Computed values

Formula; System; Method; Remark; Layer-9-to-layer-6 segregation energy, negative values favour segregation [eV]
clean Si(001)-2×1 at an in-plane strain of −3.0%; neutral Pb atom on Si's site, lateral cell area of 2.22 nm²; HSE06-D3(BJ)//r2SCAN+rVV10; r2SCAN+rVV10 missed its lab check; -0.04